Calculated properties

Q: What does PBEsol give for Mg$_{4}$SnSiO$_{8}$ in F-43m, #216?
A: The bulk modulus B$_{0}$ is 158 GPa.